formula & space group & system & method & remark & computed band-gap energy [eV] & lab value \\
\hline
Pb2Sn2S2TeSe & Pmm2 & +3% biaxial strain in the (001) plane & HSE06 & doubtful: the step to a band edge, which was taken from another method's bands, may not hold here & 0.4 & - \\
RbLiPb2Cl6 & P4/mmm & at 3 GPa & PBE & - & 1.8 & - \\
WMo3Te8 (tungsten molybdenum telluride) & Pmm2 & - & optB88-vdW & - & 0.7 & - \\
Y2Sc2InN5 & Cm & - & HSE03 & - & 1.5 & - \\
Pb2HfTiO6 (lead hafnium titanium oxide) & P4/mmm & - & PBE0 & - & 4.4 & - \\
NbW3TiN5 (niobium tungsten titanium nitride) & P3m1 & cell parameters taken from NbW3CrN5 & PBE & - & 0.0 & - \\
Ta2O5 (tantalum oxide) & Cmmm & - & optB88-vdW & - & 2.2 & Ta2O5 (phase not stated): band gap = 3.9 eV \\
InAl3Sb4 (indium aluminum antimonide) & Pmm2 & - & PBE & - & 0.7 & - \\